## Rb3Ag3Sb2 (space group R-3m, #166)
LDA results
mean electron mass: 0.25 m_e

## Na3Sc2AlSb3H3 (space group R3, #146)
HSE06 results
remark: doubtful
mean electron mass: 1.15 m_e

## Ca3BeN2O (space group P4/mmm, #123)
mTASK results
remark: doubtful
mean electron mass: 0.48 m_e

## CsNaZnS2 (space group I-4m2, #119)
PBEsol results
mean electron mass: 0.25 m_e

## Au2AlBSe4 (space group I-4, #82)
LDA results
remark: doubtful: the gap is so narrow that the bands may be inverted
mean electron mass: 0.05 m_e

## Sr2CN2BrI (space group Cm, #8)
r²SCAN results
mean electron mass: 0.43 m_e

## In3BP4 (space group Pmm2)
HSE06 results
mean electron mass: 0.30 m_e

## ordered KAlSe0.5S1.5 (space group P1, #1)
WC results
mean electron mass: 0.35 m_e

## Ba2PdSe (space group R-3m)
r²SCAN results
mean electron mass: 0.32 m_e

## ordered CaAl1.5In0.5O4 (space group Pm, #6)
r²SCAN+D4 results
mean electron mass: 0.45 m_e

## Rb4AuI2Cl (space group P2/m, #10)
PBEsol results
remark: doubtful
mean electron mass: 0.74 m_e

## Mg3AlGaSe6 (space group R3m)
OFR2 results
remark: doubtful: the gap is so narrow that the bands may be inverted
mean electron mass: 0.18 m_e

## Al6PAs5 (space group P-4m2, #115)
TM results
mean electron mass: 0.31 m_e

## Hf2Ni2GaSb (space group I-42d)
r²SCAN results
mean electron mass: 0.58 m_e

## ordered In0.2Ga0.8As0.8P0.2 (space group Imm2, #44)
PBEsol results
mean electron mass: 0.03 m_e

## Hf2PbGeO8 (space group Cmm2, #35)
TASK results
mean electron mass: 0.46 m_e

## aluminum monoxycarbide (Al2CO) (space group I-42d, #122)
r²SCAN results
mean electron mass: 0.38 m_e

## Ge6S5Se (space group C2/m, #12)
HLE17 results
remark: doubtful
mean electron mass: 0.19 m_e

## ordered LiMg0.5Zn0.5N (space group R3m, #160)
PBEsol+U results
mean electron mass: 0.19 m_e

## ordered BeS0.2Se0.8 (space group R3m, #160)
r²SCAN+D3(BJ)-ATM+SOC results
mean electron mass: 0.35 m_e

## Cu2InAlSe2S2 (space group P1)
r²SCAN results
mean electron mass: 0.15 m_e

## MgCdZnS3 (space group Cm)
r²SCAN+D3(BJ)-ATM results
mean electron mass: 0.22 m_e

## Pb3Cd2S2Se3 (space group R3m, #160)
vdW-DF3-opt1 results
remark: doubtful
mean electron mass: 0.15 m_e

## CsLi2Cl2I (space group P21/m, #11)
PBEsol results
mean electron mass: 0.39 m_e

## ordered ZnTe0.75Se0.25 (space group Cm, #8)
PBEsol results
mean electron mass: 0.15 m_e

## ordered Ba0.25Sr0.5Ca0.25Te (space group Cmmm, #65)
r²SCAN results
remark: doubtful
mean electron mass: 0.38 m_e

## CdIn2S2Se2 (space group C2, #5)
PBEsol results
mean electron mass: 0.13 m_e

## Sc3InAl2N6 (space group P-3m1, #164)
TASK results
mean electron mass: 0.50 m_e

## ordered Li3Sb0.5As0.5 (space group P4/nmm, #129), 2 + 2 superlattice
LDA results
mean electron mass: 0.40 m_e

## SrAg2Se2 (space group P-3m1, #164)
PBEsol results
mean electron mass: 0.07 m_e

## NaInSeTe (space group R3m)
SG4 results
mean electron mass: 0.12 m_e

## ordered Cd0.8Zn0.2Te (space group R3m, #160)
AM05 results
mean electron mass: 0.07 m_e